First-principles data

Within GGA-PBEsol, Hf2MnAu9 intermetallic in P4/mmm, no. 123 (using the Nb2MnAu9 cell parameters) (remark: doubtful) is found to have a net spin moment of 0.39 μ_B/atom.
FeNiCu2 in I-4m2 was studied in HSEsol, where its net spin moment equals 1.02 μ_B/atom.